Computed values

compound & space group & case & functional & remark & result \\
\hline
zircon (ZrSiO$_4$) & - & Fe replacing Si (FeSi) & r2SCAN with HSE06 band edges & a further charge may be stable; this method missed its lab check & highest stable defect charge state 2 e; minimum stable charge q$_{min}$ -2 e \\
bare (0001) face of beta-Si$_3$N$_4$ & - & F atom (in C2F2; bonded to C; F-C 1.34 Å) of reacted hexafluorobutadiene (split into C2F3 (on N and Si), C2F2 (on N and Si) and F (on Si)), surface concentration Γ = 0.67 nm⁻² & HSE06 ΔSCF on r2SCAN+rVV10 geometries & its lab check passed, but had no case like this; the surface is metastable, as it has a lower form; other products may be lower & BE(F 1s) relative to E$_{vac}$ of the surface prior to adsorption (single-line experimental calibration) 692.41 eV \\
bare β-Ga2O3(010) & - & C atom (bonded to H and 2 C) of intact adsorbed hexafluoroacetylacetone (enol), coverage 0.73 per nm² & r2SCAN+rVV10 & the surface is metastable, as it has a lower form; at best metastable, as a reacted form is lower; a bond of the surface opens & bond distance R(C–H) 1.08 Å; lower end of the C–C bond-length range 1.33 Å; longest C-C bond distance 1.51 Å; height along the surface normal, measured from the adsorbate-free slab's topmost heavy atom 2.3 Å \\
C-type Y$_2$O$_3$ & - & vacancy–Ge defect pair (VO–GeY), net charge +1, at the Y lattice position having 6 O atoms 2.25 to 2.33 Å away & r2SCAN & - & Bader partial charge q on one oxygen atom lying 2.5 Å from the defect center -1.42 e; Bader partial charge q on one oxygen atom lying 2.6 Å from the defect center -1.42 e; avg. Bader charge (3 O sites, 2.8 Å from defect center) -1.42 e; avg. Bader charge (2 Y sites, 2.9 Å from defect center) 2.16 e; Bader partial charge q on one yttrium atom lying 3.1 Å from the defect center 2.14 e; Bader partial charge q on one oxygen atom lying 3.3 Å from the defect center -1.48 e \\
orthorhombic ZnMgO$_2$ & #26 & Gd replacing Mg (GdMg), alloy with ordered site occupancies & HSE06 & - & nearest-neighbour Gd–O distance, charge state +1 2.15 Å; distance of the Gd atom from the lattice site, charge +1 0.08 Å \\
amorphous oxide with a metal composition of In:Ga:Zn = 4:2:3 & - & O atom (bonded to 3 In and 1 Zn; 2.56 Å from the defect) at an O vacancy with one H 2.2 Å away (charge -1; as H on metal; the missing O was bonded to 1 In, 1 Ga and 2 Zn; the metals nearest to the vacant site are Zn at 1.4 Å, Ga at 1.5 Å, Zn at 2.0 Å, In at 2.4 Å and Zn at 3.4 Å) & HSE06 on r2SCAN geometries & such values missed their lab check; a learned potential made the glass; it may ionize in a larger cell; metals trap two of the electrons, and in HSE06 such forms are almost never as stable as charge +1 & C_Q(¹⁷O) -3.43 MHz \\
C substituting for O together with added H near the amorphous SiO$_2$/amorphous InGaZnO$_4$ interface (structural model 2) & - & 1.9 angstroms inside the InGaZnO$_4$ (amorphous) from interface 1 & HISS & one site in one model; a metastable level in HSE06; the same calculation in HSE06 missed its lab check & E(+2/+1) − E$_V$, with E$_V$ of amorphous InGaZnO$_4$ 1.93 eV \\
single-layer ZrSe$_2$ capped with an oppositely oriented CdCl$_2$ monolayer in the AbC AcB arrangement & - & atomic planes listed from the bottom, A/B/C for anions, layers strained to share one in-plane unit cell & rev-vdW-DF2 & not checked against measurements & valence band maximum with respect to the top-surface vacuum level -5.738 eV; E$_C$ − E$_{vac}$,top -5.256 eV \\
excess argon atom in a-Ti$_{35}$Al$_{15}$N$_{50}$ & - & average over simulation cells, without tunneling correction & RPBE + harmonic transition-state theory on rescaled r2SCAN geometries and vibrations & not checked against measurements; a site's energy may be too low, if the glass itself settled; a cell of the glass isn't fully settled; the settled glass's own saddles weren't calculated, which makes the barrier unsure; a most stable site has a host atom moved to another place, and a lower one may have been missed; an unconverged hop may be higher; the glass itself settled at a site, which makes this unsure; mostly host atoms move at a saddle, so the prefactor is poor; for H in metallic glasses such barriers are mostly above the measured ones; a learned potential made the glass; may be off by several orders of magnitude & log₁₀ D (D in m²/s) at 25 °C -84.3; log₁₀ D (D in m²/s) at 100 °C -68.8; log₁₀ D (D in m²/s) at 400 °C -41.3 \\
amorphous Ga-Zn oxide (Ga:Zn = 5:1) & - & O atom (bonded to 3 Ga; to 2 Ga and 1 Zn without the defect; 2.67 Å from the defect) at interstitial H (charge -1; as H on metal; nearest metals Ga at 1.5 Å, Zn at 2.2 Å, Ga at 2.7 Å, Ga at 3.0 Å and Ga at 3.3 Å) & r2SCAN & such values missed their lab check; a learned potential made the glass; usually not the lowest form at this charge; includes a lasting rearrangement of the glass; the sign means little, as η is near 1 & C_Q(¹⁷O) 5.28 MHz; EFG asymmetry parameter η 0.95 \\
cubic GaAs & - & Zr replacing Ga (ZrGa), charge 0, spin 1/2, about D2 symmetry, nucleus: Zr with 4 As at 2.61 Å, part of the defect and with the most spin & r2SCAN on HSE06 geometries & another electronic state than HSE06's & Voronoi atomic spin population ρ 0.700 electrons \\
amorphous GaZnO_x (Ga/Zn = 2/1) & - & Ga atom (bonded to 4 O; 3.49 Å from the defect) at interstitial H (charge -1; as a hydroxyl; nearest metals Ga at 2.4 Å, Ga at 2.6 Å, Ga at 2.9 Å, Zn at 3.0 Å and Ga at 3.1 Å) & HSE06 on r2SCAN geometries & such values missed their lab check; a learned potential made the glass; metals trap two of the electrons & ⁷¹Ga quadrupole coupling constant (C_Q) -18.3 MHz \\